First-principles data

Q: What does ωB97M-V/SMD//B3LYP-D4 give for the second transition state in the aqueous cleavage of the Si-C bond of Si(OH)2F-CH2SiH3 (a cluster model of SiC or SiCO) by two HF (3 further explicit waters, etchant at 1 mol/L, its parts already together, associative path; at this point: Si-F forms and 3 H transfers)?
A: The Si-C Wiberg bond order (bond to the leaving group) is 0.73, the intrinsic atomic orbital charge on the central Si is 1.85 e, the intrinsic atomic orbital charge on the leaving C is -1.10 e and the Si-F Wiberg bond order (forming bond) is 0.22.

Task: estimate the PBEsol result for adsorbed H* on the (110) facet of tungsten (#229) (bulk-terminated stepped (5 4 1̄) surface, step edge along [11̄1], terrace width 11.6 Å, one H per 8.2 Å of step length, step site coordinated to 2 W at the foot of the step and 1 W on the terrace).
Answer: height above the unrelaxed step edge -1.12 Å, offset from the unrelaxed step edge towards the lower terrace 2.30 Å and shortest H-W distance 1.92 Å

Task: estimate the r2SCAN result for P trapped at a vacancy of Al in AuAl2 (Fm-3m) (P next to 4 Au and 6 Al).
Answer: Bader charge of P -0.31 e and Bader volume of P 19.7 Å³

Task: estimate the HSE06 on r2SCAN geometries result for an In atom (bonded to 6 O; to 5 O without the defect; 3.60 Å from the defect) at interstitial H (charge -1; as H on metal; nearest metals Zn at 1.7 Å, Zn at 1.9 Å, In at 2.3 Å, Ga at 2.4 Å and Zn at 3.1 Å) in amorphous indium gallium zinc oxide with an atomic ratio of In:Ga:Zn = 5:1:3 (remark: such values missed their lab check, which had only other elements; a learned potential made the glass; usually not the lowest form at this charge).
Answer: quadrupole coupling C_Q of ¹¹⁵In 153 MHz

Task: estimate the HSE06 on r2SCAN geometries result for silicon (#194) (hexagonal-diamond structure, in tension along [10-10], other stresses relaxed) (remark: on a coarse k-mesh that may miss the band edges).
Answer: band gap (at r2SCAN's highest stress) 0.00 eV

Q: What does G0W0 from r2SCAN + r2SCAN relaxation energies give for In-site Ti in Al₃InAs₄ (#215) (ordered phase of the alloy) (remark: less sure for a partly filled d or f shell; not converged with the cell's size; not checked against measurements)?
A: The transition level above valence band (+1/0) is 1.13 eV.

Q: What does HSE06 give for Si,Ti-codoped polar orthorhombic HfO₂ (Pca2₁) with 6.25% Si and 6.25% Ti on the cation sites (zero stress, one Hf₂₈Si₂Ti₂O₆₄ special quasirandom structure (SQS)) (remark: not checked against measurements; the polar phase is strongly distorted; the cell is held, and may deform if free)?
A: The mean optical permittivity is 4.36.

Task: estimate the r2SCAN result for an In atom (bonded to 5 O; 2.00 Å from the defect) at an O vacancy (charge +2; the missing O was bonded to 3 In; nearest metals In at 2.0 Å, In at 2.0 Å, In at 2.2 Å, In at 3.4 Å and In at 3.4 Å) in amorphous InZnO_x (In/Zn = 2/1) (remark: such values missed their lab check, which had only other elements; a learned potential made the glass).
Answer: quadrupole coupling C_Q of ¹¹⁵In -187 MHz and field-gradient asymmetry η 0.27

Q: What does PBEsol on r2SCAN geometries give for Si on Zr's site (3.5 Å into the orthorhombic Hf0.5Zr0.5O2 from the electrode's outer plane that the polarization points towards; nearest its centre are Si at 0.0 Å, O at 1.6 Å and O at 1.6 Å) in a stack of orthorhombic Hf0.5Zr0.5O2 between W(001) electrodes with 6.0 more O per nm² (remark: atoms' shifts narrowly missed their lab check; one small model of the interface; the stack has a lower, rebuilt form; atoms move off their sites)?
A: The initial-state W 4f binding-energy shift caused by the defect (one atom 3.6 Å from the defect's centre) is 0.20 eV and the initial-state Zr 3d binding-energy shift caused by the defect (one atom 3.6 Å from the defect's centre) is 0.15 eV.

Q: What does PBEsol give for the band of the symmetric C-H stretch of CH3 bonded to N (6 modes per cell) at the reacting site after the step Hf(NMe2)4 → Hf(NMe2)3* + NMe2* on bare AlN(101̄0) surface (cell area 0.9 nm²) (remark: not checked against measurements; the product may have lower forms)?
A: The infrared intensity (per cell, field normal to the surface) is 100 km/mol.

Q: What does r2SCAN ΔSCF on r2SCAN+rVV10 geometries give for a surface O atom (bonded to 2 Hf, and to Zr of the adsorbate; 0.2 Å below the adsorbate-free surface's top heavy atom) beside intact adsorbed ZrCl4 on monoclinic HfO₂ with a fluorinated (001) face carrying bridging fluorine at an areal density of 7.6 nm⁻² (at a coverage of 0.95/nm²) (remark: its lab check passed, but had no case like this; one of several forms of this termination; the surface is metastable, as it has a lower form)?
A: The core-level O 1s binding energy (from the vacuum level of the adsorbate-free surface, calibrated to one measured line) is 536.50 eV, the core-level O 1s binding-energy shift (relative to the substrate's own line) is 0.06 eV, the initial-state part of the O 1s shift (relative to the substrate's own line) is -0.06 eV and the final-state (screening) part of the O 1s shift (relative to the substrate's own line) is 0.12 eV.

Task: estimate the r2SCAN result for a Zn atom (neighbours O at 1.97, 1.99 and 2.02 Å; H at 1.66 Å; nearest metal Zn at 3.02 Å; 1.66 Å from the defect) at an O vacancy holding one H (charge -1; as H on metal; the missing O was bonded to 2 In and 2 Zn; nearest metals In at 1.7 Å, Zn at 1.9 Å, In at 2.1 Å, Zn at 2.4 Å and Ga at 3.4 Å) in amorphous InGaZnO₄ generated with a cooling rate of 3 K/ps (remark: not checked against measurements; a learned potential made the glass; it may ionize in a larger cell; metals trap two of the electrons, and in HSE06 such forms are almost never as stable as charge +1; without the cell's charged background, about 0.2 eV higher per unit of positive charge; with the core hole its sign may differ).
Answer: initial-state Zn 1s binding-energy shift (relative to its element's mean in the defect-free film) 0.50 eV and initial-state Zn 1s binding-energy shift (relative to the same atom without the defect) 0.55 eV

Task: estimate the r2SCAN+rVV10 result for the removal of one surface atom as GeCl(g) on Ge(111), with one Cl on each top Ge atom, after adsorbing 1.6 O per nm² (1.25 nm² cell) (remark: not checked against measurements; a rebuilt layer, which a real surface needn't reach; an upper bound).
Answer: removal energy (at the easiest site found, with any ligands taken from the surface) 3.99 eV

Task: estimate the rev-vdW-DF2//r2SCAN+rVV10 result for the reaction O-H* + WF6 → O-WF5* + HF (first ligand exchange) on α-quartz SiO2(0001) with 9.7 geminal silanols per nm² (1.44 nm² supercell) (remark: r2SCAN+rVV10 missed its lab check on barriers; a lower path may exist).
Answer: activation barrier (from the adsorbed state) 0.93 eV, transition-state energy (relative to the separated reactants) 0.69 eV, reverse barrier (from an intermediate) 0.35 eV and overall barrier (largest rise from any state to a later one, desorption included) 0.93 eV

Task: estimate the r2SCAN result for heavily H-doped α-Ga₂O₃ (R-3c), [H] = 6.5×10²⁰ cm⁻³ (1.04% of O sites) (periodic dopants in charge state q = 0, undoped lattice parameters from r2SCAN, w/o SOC) (remark: the same calculation in HSE06 missed its lab check).
Answer: calculated change in the band gap (undoped host with as many electrons in jellium) -0.009 eV, optical effective mass (undoped host with as many electrons in jellium) 0.373 m_e and unscreened plasma energy (undoped host with as many electrons in jellium) 1.55 eV

Q: What does rev-vdW-DF2 give for Zn_5 on clean β-Si₃N₄(0001) (best structure from the search, no reaction with the substrate) (remark: the same calculation in r2SCAN+rVV10 missed its lab check; the surface is metastable, as it has a lower form)?
A: The energy per atom relative to the bulk metal is -0.45 eV, the binding energy per atom against free atoms (positive if bound) is 1.55 eV and the energy to split into adsorbed clusters of 3 and 2 atoms is 0.03 eV.

Task: estimate the PBEsol result for the step along [1-210] (that of faces tilted towards (10-10)) on the (10-11) surface of Co (P63/mmc) (unreconstructed, terrace ending in a close pair of planes, one layer high, from the vicinal (40-43) surface with terraces 17.0 Å wide, second lowest-energy edge termination in PBEsol, whose least coordinated atom is Co with 6 neighbours, for the Co atom with 6 neighbours within 2.92 Å).
Answer: outward displacement from the bulk site (normal to the vicinal surface) -0.12 Å, mean change in its bond lengths from the bulk -2.7 %, centre of its occupied d states (relative to the Fermi level) -2.02 eV and atomic magnetic moment 1.87 μB

Q: What does DD-PBE0 on HSE06 geometries give for C on O's site next to Fe on Ga's site in beta-Ga2O3 (C2/m) (charge +1, spin 2, on the Ga site with 6 O at a mean 2.00 Å and the O site with 3 Ga at a mean 1.87 Å, about Cs symmetry, nucleus: O with 3 Ga at 1.87 to 2.09 Å and 1 Fe at 2.01 Å, 2.01 Å from the atom with the most spin) (remark: may be spin-contaminated)?
A: The isotropic ¹⁷O hyperfine coupling a is -12.1 MHz, the axial ¹⁷O hyperfine coupling b (A∥ = a + 2b) is -3.60 MHz, the quadrupole coupling eQVzz/h of ¹⁷O is -2.53 MHz and the net spin on the atom (in its Voronoi cell) is 0.091 electrons.

Task: estimate the r2SCAN result for a-Ga-Sn-Zn-O (Ga:Sn:Zn = 1:2:4) containing an H_i defect (remark: a learned potential made the glass; not checked against measurements).
Answer: standard deviation over sites of the energy as a hydroxyl beside two trapped electrons less that as a hydride (charge -1) 0.41 eV

Q: What does HISS give for B on Ge's site next to a vacancy of Ge in zinc-blende SiGe (F-43m) (an ordered alloy, net spin 0 μB at charge -1 and 1 μB at charge -2, in a metastable form at charge -1) (remark: the same atoms are lower as another defect; the spin is unsure; the pair isn't bound at some charges; this method missed its lab check)?
A: The transition level above valence band (-1/-2) is 0.81 eV and the transition level below conduction band (-1/-2) is 0.54 eV.

Task: estimate the PBEsol result for a 2-atom Bi cluster on Ru(0001), with a full layer of H in fcc hollows (lowest form found, unreacted with the surface) (remark: the same calculation in r2SCAN+rVV10 missed its lab check; includes the adatoms' reaction with the surface's H).
Answer: binding energy per atom against isolated adatoms (positive if bound) -0.04 eV and energy to detach one atom as an isolated adatom -0.07 eV

Q: What does r2SCAN give for a Ga atom (bonded to 4 O; 3.33 Å from the defect) at an O vacancy (charge 0; the missing O was bonded to 3 Ga; nearest metals Ga at 1.4 Å, Ga at 1.7 Å, Ga at 2.0 Å, Ga at 3.3 Å and Ga at 3.7 Å) in amorphous In-Ga-Zn oxide (In:Ga:Zn = 1:4:1) (remark: such values missed their lab check; a learned potential made the glass; includes a lasting rearrangement of the glass)?
A: The quadrupole coupling C_Q of ⁷¹Ga is -16.9 MHz and the field-gradient asymmetry η is 0.37.

Task: estimate the r2SCAN on r2SCAN+rVV10 geometries result for reacted NF3 (split into F2HN (with H from the slab, with no bond to the surface) and F (on Ti)) on NH/TiN(111) (1 ML, bulk-continuation N sites) (at a coverage of 1.08/nm²) (remark: an idealized termination; other products may be lower).
Answer: work function with the adsorbate 4.01 eV

Q: What does BEEF-vdW on rev-vdW-DF2 geometries give for an ordered monolayer of the thiol C11H25NS (R-SH → RS* + ½ H2, R = 11-aminoundecyl) on bare Rh(111) (4.6 molecules per nm², 2 per cell) (remark: not checked against measurements)?
A: The reaction energy per molecule (from the uncoated surface and the gas, negative if favourable) is -2.14 eV and the work function of the uncoated surface is 5.36 eV.